| crystal | space group | case | method | remark | γ_surf [J/m^2] |
|---|---|---|---|---|---|
| Al3 Cu1 Y2 | P3m1, #156 | (112̄0) facet, 8.9 Å thick | HISS | doubtful: it includes the strain energy of another functional's geometry | 1.47 |
| Ni4 Pd3 Pt1 | I4/mmm, #139 | (1 0 0) facet, 5.7 Å thick | r2SCAN | - | 1.99 |
| alpha-GaBr2 | Pnna | (001) surface, 10.0 Å film | WC | doubtful: it includes the strain energy of another functional's geometry | 0.07 |
| Sc5CoGa4 | P4/mmm | (110) surface, 4.5 Å film | SevenNet-l3i5 (machine-learned potential) | - | 0.93 |
| Al3 Au2 Hf3 Ir1 | P6̄2m, #189 | (101̄0) facet, 17.3 Å thick | HSE06 | doubtful: it includes the strain energy of another functional's geometry | 2.01 |
| Ti2RhSi2 | P4/mbm | (100) surface, 6.1 Å film | r2SCAN+SOC | - | 2.37 |
| Fr2 I6 Th1 | P3̄m1, #164 | (101̄0) facet, 14.5 Å thick | HSE06 | - | 0.05 |
| Co4 Ga1 Se8 | F4̄3m, #216 | (0 0 1) facet, 15.0 Å thick | HSEsol | doubtful: it includes the strain energy of another functional's geometry | 0.44 |
| Ag3 Sn1 | Imm2, #44 | (1 0 0) facet, 4.7 Å thick | PBEsol | - | 0.83 |
| LaYAgCu | F-43m | (110) surface, 12.7 Å film | MS-PBEl | doubtful: it includes the strain energy of another functional's geometry | 0.88 |
| RbK2P | Fm-3m | (110) surface, 8.4 Å film | HISS | doubtful: it includes the strain energy of another functional's geometry | 0.33 |
| Cu2 Ge2 Np1 | I4/mmm, #139 | (1 0 0) facet, 6.0 Å thick | r2SCAN | doubtful: the cells may be in different spin or electronic states, so their differences needn't come from the stated change | 1.33 |